DFT results

formula  symmetry  system  theory  remark  result
SnCd$_2$Zn$_2$Te$_5$  R3m  -  DFT (r2SCAN)  -  CBM effective mass 0.73 m0
Mg$_3$GeO  Pm-3m  -  rev-vdW-DF2  without LO-TO splitting  highest phonon wavenumber at q = 0 (without LO–TO splitting) 424 cm-1
Cu2STe  R3m  -  DFT (r2SCAN)  -  mass per unit volume 5.758 g/cm^3; mean nearest-neighbor separation 2.295 Å; unit-cell parameter a 3.813 Å; lattice parameter c 19.70 Å; average nearest-neighbor distance at the 4-coordinate Cu site 2.396 Å
TiVMo$_2$O$_6$  R3  (0001) in-plane biaxial strain of +3.6%  DFT (LDA)  doubtful  near-Fermi-level density of states (DOS, window half-width ≈ 0.2 eV) 0.767 states/eV per atom; near-E$_F$ spin polarization -5.12 %; maximum atom-resolved spin moment 1.071 Bohr magnetons
CaZrBi2  R-3m  -1.2% uniaxial strain along [1-100]  PET-OMat-S (machine-learned potential)  without LO-TO splitting  highest phonon wavenumber at q = 0 (without LO–TO splitting) 173 cm-1
CuAgB$_2$S$_4$  I-4  -  PET-OMAD-S (machine-learned potential)  -  isotropic aggregate V$_S$ 3.163 km/s; Debye temperature from elastic constants 430.1 K
antifluorite dimagnesium carbide  -  (001) in-plane biaxial strain of +3%  hybrid DFT (HSE06)  -  min. optical phonon freq. at Γ (imag. as negative) 341.7 cm-1
GaAlAs$_2$  P2/m  using the GaAlP$_2$ cell parameters  M06-2X  -  computed energy gap 2.57 eV
In$_3$PAsSb  Cm  -  B3LYP  -  computed energy gap 0.57 eV
B1 calcium telluride  -  under 1.5 GPa pressure  QSGW  -  computed E$_g$ (direct) 4.484 eV
lead selenide (PbSe)  P6$_3$/mmc  -  DFT (r2SCAN)  doubtful: differences from other cells or methods may come from unequal k-meshes, smearings or other settings  min. optical phonon freq. at Γ (imag. as negative) -45.92 cm-1
mercury telluride (HgTe)  F-43m  -1.5% axial strain in the [110] direction  DFT (PBEsol)  -  min. optical phonon freq. at Γ (imag. as negative) 109.8 cm-1
LuAsO4  I41/a  -  hybrid DFT (HSE06)  -  computed E$_g$ (direct) 5.867 eV
AlB$_6$N$_4$P$_3$  R3m  -  DFT (PBEsol)  -  near-Fermi-level density of states (DOS, window half-width ≈ 0.4 eV) 0.051 states/eV per atom; Voigt–Reuss–Hill shear modulus 121.1 GPa; Hill Young's modulus E$_H$ 304.3 GPa; elastic stiffness coefficient c$_{11}$ 350.2 GPa; elastic stiffness coefficient c$_{12}$ 117.5 GPa; elastic stiffness coefficient c$_{13}$ 104.7 GPa
Ba2AuSb  Fm-3m  +3% biaxial strain in the (001) plane  DFT (r2SCAN)  -  cell volume per atom 36.9 Å3/atom
HfAuIn  F-43m  -  PET-OMat-S (machine-learned potential)  -  E$_{form}$ -0.41 eV atom⁻¹
Mg$_3$HgO$_4$  Imm2  -  DFT (PBEsol)  -  reciprocal of the direction-averaged inverse hole effective mass 1.984 m0; Voigt–Reuss–Hill shear modulus 23.55 GPa; Hill Young's modulus E$_H$ 66.37 GPa; VRH Poisson's ratio 0.409; longitudinal sound speed in the polycrystalline material 5.244 km/s
TiCo5S6  P-31m  -  DFT (LDA)  doubtful: it includes the strain energy of another functional's geometry  TiS–CoS mixing energy (P63/mmc endmembers as reference) 31.11 meV/atom
Ba$_2$Sr$_2$Ag$_4$Sb$_3$As  Cm  -  DFT (r2SCAN)  -  E$_{form}$ -0.91 eV atom⁻¹
beta-sodium azide  -  starting from the R3m structure  PET-OMAD-S+D3(BJ) (machine-learned potential)  -  ΔE (vs. R-3m phase) 0.00 meV/atom
HfTi$_2$N$_2$  Immm  under 7.5 GPa pressure  DFT (r2SCAN)  without LO-TO splitting  highest phonon wavenumber at q = 0 (without LO–TO splitting) 638 cm-1
Au3Cu  Pm-3m  -2% biaxial strain in the (110) plane  PET-MAD-S 1.6 (machine-learned potential)  -  energy relative to the unstrained structure 5.484 meV/atom; mean biaxial stress (tension positive) -2.558 GPa
Li$_2$HgSiS$_2$Se$_2$  C2  -  DFT (r2SCAN)  -  static dielectric constant ε$_0$ 10.7
CsRbLi$_2$BrCl$_3$  Cm  -  DFT (PBEsol)  -  CBM effective mass 0.42 m0
A-type yttrium oxide  -  (0001) in-plane biaxial strain of +2.4%  PET-MAD-S 1.6 (machine-learned potential)  -  energy relative to the unstrained structure 13.49 meV/atom; mean biaxial stress (tension positive) 6.450 GPa
Pd$_3$Ge  Pm-3m  using the Pd$_3$Sn cell parameters  DFT (r2SCAN)  -  near-Fermi-level density of states (DOS, window half-width ≈ 0.2 eV) 0.348 states/eV per atom; mean Fermi velocity ⟨v$_F$⟩ 2.222 10⁵ m/s
LaScGe2O7  C2  -  hybrid DFT (HSE06)  -  min. optical phonon freq. at Γ (imag. as negative) 81.53 cm-1
HgInPTe  R3m  -  DFT (PBEsol)  -  cell volume per atom 29.5 Å3/atom
Ba2HFCl2  P-4m2  -  DFT (PBEsol)  doubtful  reciprocal of the direction-averaged inverse hole effective mass 2.955 m0
L21 ScAg$_2$In  -  -  r2SCAN-L  -  computed energy gap 0.00 eV
InGa$_2$Al$_2$P$_5$  R3m  -  DFT (PBEsol)  doubtful  static dielectric constant ε$_0$ 12.0
Ga$_6$P$_2$As$_3$Sb  P-4m2  (001) in-plane biaxial strain of +3%  SevenNet-0 (machine-learned potential)  without LO-TO splitting  highest phonon wavenumber at q = 0 (without LO–TO splitting) 309 cm-1